Q: What does DFT-r2SCAN give for U3P2Se (space group C2/m)?
A: The mass density is 9.93 g/cc, the energy above the convex hull of competing phases is -3 meV atom⁻¹, the energy of cohesion is 5.70 eV per atom and the DOS at the Fermi level is 0.48 per eV per atom.

Task: estimate the DFT-PBE result for TlSe-type GaInTe2.
Answer: mass density 5.84 g/cc, energy above the convex hull of competing phases 59 meV atom⁻¹, energy of cohesion 2.74 eV per atom and DOS at the Fermi level 0.06 per eV per atom

Task: estimate the r²SCAN+U result for MnCuO3 (space group P-1).
Answer: mass density 5.71 g/cc and energy above the convex hull of competing phases 6 meV atom⁻¹

In the lab, Li2GeO3 (Cmc21) shows a density of 3.53 g/cm³ (294 K).
Q: What does DFT (LDA) give for Li2GeO3 (space group Cmc2_1)?
A: The mass density is 3.69 g/cc.

Task: estimate the DFT-r2SCAN result for SrCa(CO3)2 (space group P21/m).
Answer: mass density 3.28 g/cc, energy above the convex hull of competing phases 25 meV atom⁻¹ and energy of cohesion 6.04 eV per atom

Task: estimate the r²SCAN+rVV10 result for BiPb3KO5 (space group P4/nmm).
Answer: mass density 8.08 g/cc, energy above the convex hull of competing phases 127 meV atom⁻¹ and energy of cohesion 3.96 eV per atom

Task: estimate the DFT-r2SCAN result for NiCs2Sb2 (space group I4/mmm).
Answer: mass density 4.19 g/cc, energy above the convex hull of competing phases 140 meV atom⁻¹ and energy of cohesion 2.57 eV per atom

Task: estimate the DFT-r2SCAN result for GdHSe (space group P-6m2).
Answer: mass density 7.63 g/cc and energy of cohesion 4.60 eV per atom

Q: What does DFT-r2SCAN give for Os3Zr5 (space group P6_3/mcm)?
A: The mass density is 11.06 g/cc, the energy above the convex hull of competing phases is 74 meV atom⁻¹, the energy of cohesion is 7.00 eV per atom and the DOS at the Fermi level is 0.87 per eV per atom.

Task: estimate the DFT-r2SCAN result for Ge4P3H7 (space group P1).
Answer: mass density 2.87 g/cc, energy above the convex hull of competing phases 24 meV atom⁻¹ and energy of cohesion 3.00 eV per atom

Q: What does DFT-r2SCAN give for ZnMg7 (space group C2/m)?
A: The mass density is 2.29 g/cc, the energy of cohesion is 1.66 eV per atom and the DOS at the Fermi level is 0.348 per eV per atom.

Task: estimate the r²SCAN+U result for NaKO (space group P4/nmm).
Answer: mass density 2.67 g/cc and energy above the convex hull of competing phases 2 meV atom⁻¹